Simulation summary

compound; space group; case; method; result
AsRhZr; P31m, #157; H(i)[0] center, 27-atom cell, from the pure elements; SevenNet-l3i5 (machine-learned potential); ΔEf 0.58 eV
MgNi3; C2/m; Cd substituting for Mg (20-fold site), 1 in 9; SevenNet-l3i5 (machine-learned potential); substitutional energy 0.77 eV
AlIn2N2P; Imm2, #44; (010)-oriented surface, 7.5 Å film; PET-OMAD-S (machine-learned potential); surface energy γ 0.48 J m-2
Bi3S6Sc; P21/m, #11; -; HSE06 hybrid DFT; calculated energy gap 1.57 eV